Compound & System & Theory & Remark & Result \\
\hline
complexation reaction [Fe(H$_{2}$O)$_{6}$]³⁺ + C$_{4}$H$_{5}$NO$_{4}$²⁻ = [Fe(C$_{4}$H$_{5}$NO$_{4}$)(H$_{2}$O)$_{3}$]⁺ + 3 H$_{2}$O in water & ligand, in any protonation state: L-aspartate & LC-ωPBE-D3(BJ)/SMD//B3LYP-D4 with no outer waters & the same calculation in ωB97M-V/SMD missed its lab check; the method's mean absolute error on like measurements is 8.8 log units & binding constant expressed as log10 K at 25 °C 37.6 \\
Ni in place of one Al atom 5.3 Å below the Al-terminated Al3Ta(110) surface & - & RPBE on rescaled rev-vdW-DF2 geometries & the same calculation in rev-vdW-DF2 missed its lab check on pure metals & E$_{sub}$ (Ni replacing Al, vs. solid Al and FM solid Ni) 0.18 eV \\
second transition state in the aqueous cleavage of the Si-O bond of Si(OSi(OH)3)2F-OSi(OH)3 (a cluster model of SiO2) by water & 3 further explicit waters, in pure water, associative path; at this point: H transfer & ωB97M-V/SMD//B3LYP-D4 & - & Si–O(leaving group) Wiberg bond index 0.67; central Si atomic charge (IAO) 1.95 e; leaving O atom charge (IAO) -1.02 e \\
amorphous Si$_{3}$N$_{4}$, surface groups: 4.3 NH$_{2}$/nm² + 4.3 NH/nm² & reaction [C2F3O2]* + Ru(tmm)(CO)3 → [C2F3O2]Ru(tmm)(CO)2* + CO (Ru(tmm)(CO)3 = tricarbonyl(trimethylenemethane)ruthenium) at a full inhibitor layer of CF3COOH (bound by CF3COOH + NH2* → C2O2F3* + NH3; 3.4 per nm²), less one molecule per cell,, 1.16 nm² slab cell, gas phase at 10 Pa & transition-state theory on rev-vdW-DF2//r2SCAN+rVV10 & not checked against measurements; an unconfirmed saddle; its edge-sharing tetrahedra may be unusually reactive; one patch of a glass that a learned potential made; the separated products may be too high; the slab has a lower form; with estimated vibrations & log₁₀ of the net reaction rate per surface site (s⁻¹) at 150 °C, side reactions ignored -15.9; log₁₀ of the net reaction rate per surface site (s⁻¹) at 250 °C, side reactions ignored -12.9; log₁₀ of the net reaction rate per surface site (s⁻¹) at 350 °C, side reactions ignored -10.8 \\
gas-phase dissociative electron attachment e⁻ + SiMe3(nBu) → SiMe2(nBu)⁻ + CH3 & - & B2GP-PLYP-D3(BJ)//ωB97X-D3(BJ) & not checked against measurements & thermochemical threshold E$_{th}$(0 K) 3.01 eV \\
a single Cu adatom on two layers of pseudomorphic Cu on Ru(0001) & - & PBEsol & the same calculation in r2SCAN+rVV10 missed its lab check on metal adatoms; the added element's arrangement is assumed & E$_{ads}$ (vs. isolated atom, negative = bound) -3.062 eV \\
the reaction cyclo[CCH(O)CH2CH2CCHCHCH]* → CCHCHCHCCH2CH2CHO* on Rh(111) & - & RPBE//rev-vdW-DF2 & - & reaction barrier measured from the adsorbed reactant 0.76 eV \\
gaseous AsH(OH)⁻ & singlet, anion of: hydrido(hydroxo)arsenic & ωB97X-D3(BJ) & - & As Hirshfeld charge -0.57 e; Hirshfeld charge on the terminal H atom bonded to the central As -0.12 e; Hirshfeld (stockholder) charge of coordinated OH -0.31 e \\
gaseous MoO(NMe2)2⁺ & doublet, cation of: bis(dimethylamido)oxomolybdenum & ωB97X-D3(BJ) & - & Mo Hirshfeld charge 0.89 e; O Hirshfeld charge -0.28 e; Hirshfeld charge on each NMe2 ligand 0.20 e; Hirshfeld ρ$_{s}$(Mo) 1.03; Hirshfeld ρ$_{s}$(O) 0.00; Hirshfeld spin population ρ$_{s}$ of each NMe₂ ligand -0.01 \\
InGaZnO$_{4}$ in the amorphous state & O atom (bonded to 1 In and 2 Ga; 3.13 Å from the defect) at interstitial H (charge +1; as a hydroxyl; nearest metals Ga at 2.4 Å, Zn at 2.5 Å, In at 2.7 Å, Ga at 2.8 Å and In at 3.1 Å) & r2SCAN & not checked against measurements; a learned potential made the glass; without the cell's charged background, about 0.2 eV higher per unit of positive charge; with the core hole its sign may differ & O 1s binding energy shift without final-state effects, relative to the O average in the defect-free film 0.46 eV; initial-state O 1s core-level binding energy shift relative to the same atom in the defect-free structure 0.04 eV \\
dysprosium-doped wurtzite AlN (16.7% of cation sites) & zero pressure, single Al$_{40}$Dy$_{8}$N$_{48}$ SQS realization, uniform (no nucleation or domain walls) switching through the layered hexagonal structure & PBEsol & not checked against measurements & transition-state energy for polarization switching, relative to the initial polar state 203.9 meV per formula unit; end-point energy difference of the switching path (final minus initial) at fixed dopant arrangement 4.9 meV per formula unit; P$_{sp}$ (half the switching charge along c) 119.9 μC cm⁻² \\
amorphous GaZnO_x (Ga/Zn = 2/1) & O atom (bonded to 1 Ga and 2 Zn at 1.80 to 1.98 Å), undefected host, quenched structure no. 1 & LAK on r2SCAN geometries & such values missed their lab check; a learned potential made the glass & NQCC C_Q for ¹⁷O 4.52 MHz \\
amorphous In-Ga-Zn-O (In:Ga:Zn = 4:1:1) & O atom (neighbours Zn at 1.98 Å (which has 5 O), In at 2.13 Å (4 O), In at 2.16 Å (6 O), In at 2.22 Å (6 O); 2.96 Å from the defect) at an O vacancy (charge 0; the missing O was bonded to 2 In, 1 Ga and 1 Zn; nearest metals Ga at 1.3 Å, In at 2.0 Å, In at 2.4 Å, Zn at 2.5 Å and In at 3.5 Å) & r2SCAN with half a core hole & such values missed their lab check; a learned potential made the glass & O K-edge NEXAFS onset shift referenced to the same atom without the defect -0.72 eV; O K-edge XANES centroid shift (same atom, with defect minus without) 0.06 eV \\
initially bare m-HfO$_{2}$($\bar{1}$11) after substitution of 3.1 O/nm² by 2 Cl per O removed & surface unit cell of 1.31 nm² & HSE06//r2SCAN+rVV10 & - & shift of the vacuum level from the unmodified surface, relative to the potential deep in the slab 1.17 eV \\
intermediate IM1 of aqueous-phase Si–N cleavage by HF in the Si3N4 model cluster Si(NHSiH$_{3}$)F$_{2}$-NHSiH$_{3}$ & 3 further explicit waters, etchant at 1 mol/L, associative path; at this point: adduct & ωB97M-V/SMD//B3LYP-D4 & - & Si–N(leaving group) Wiberg bond index 0.68; central Si atomic charge (IAO) 1.91 e; leaving N atom charge (IAO) -1.16 e \\
gaseous Ni(MeCp)2 & name: bis(methylcyclopentadienyl)nickel & PBE0-D3(BJ)//ωB97X-D3(BJ) & not checked against measurements & AEA 0.51 eV \\